DFT results

| Compound | Case | Functional | Remark | Result |
|---|---|---|---|---|
| Cu(100) with one Cu atom 1.8 Å below the surface replaced by Sb | - | BEEF-vdW on rescaled rev-vdW-DF2 geometries | the same calculation in rev-vdW-DF2 missed its lab check on pure metals; metastable, as a structure with a displaced host atom lies lower | formation energy of substitutional Sb at the Cu site relative to SbH3(g) − 3/2 H2(g) and Cu(s) -0.61 eV; seg. energy (ref. like site at depth 5.4 Å, negative favors this site) 0.25 eV |
| Si3Ge:Sb (P-4m2, 4.17% of Si sites, [Sb] = 1.5×10²¹ cm⁻³) | ordered alloy, periodic array of neutral dopants, site beside 2 Si and 2 Ge, at the undoped r2SCAN lattice, site symmetry mm2, no spin-orbit coupling | TASK on r2SCAN geometries | the same calculation in HSE06 missed its lab check; another form is close in energy, and other methods may prefer it | computed band gap change of the undoped host at the same electron concentration in a jellium background -0.044 eV |